First-principles data

Calculations on a defect pair of an interstitial F atom and an As substitutional on Si (F(i)–As(Si)) in alpha-quartz SiO2 (charge -1, spin 1/2, about C1 symmetry, nucleus: As with 4 O at 1.77 to 1.86 Å and 1 F at 1.84 Å, part of the defect and with the most spin) with r²SCAN on HSE06 geometries (remark: this charge is never the stable one) yield an arsenic-75 quadrupolar coupling constant C_Q of -72.2 MHz and an integrated spin magnetization in the atom's Voronoi volume of 0.419 electrons.
With DD-PBE0 on HSE06 geometries, we obtain for an interstitial H atom (H(i)) in zinc blende GaAs (F-43m) (charge 0, spin 1/2, about C3v symmetry, nucleus: As with 4 Ga at 2.43 to 2.46 Å, 3.63 Å from the atom with the most spin, mean of 3 alike) (remark: this charge is never the stable one) an arsenic-75 quadrupolar coupling constant C_Q of -12.4 MHz and an integrated spin magnetization in the atom's Voronoi volume of 0.013 electrons.
Calculations on a defect pair of an interstitial F atom and an As substitutional (F(i)–As(Si)) in c-Si (charge +1, spin 1/2, about Cs symmetry, nucleus: As with 4 Si at 2.39 to 2.42 Å, part of the defect, 2.4 Å from the atom with the most spin) with PBEsol on HSE06 geometries (remark: this charge is never the stable one; probably depends on the cell's size) yield an arsenic-75 quadrupolar coupling constant C_Q of -29.4 MHz and an integrated spin magnetization in the atom's Voronoi volume of 0.040 electrons.